{"formula": "NaTlMnH6", "sg": "F-43m, cubic", "xc": "WC", "remark": "not the ground state", "volume [Å³ per atom]": 12}
{"formula": "SrMoSe3", "sg": "Pm-3m, cubic", "xc": "AM05", "formation energy [eV per atom]": -0.7}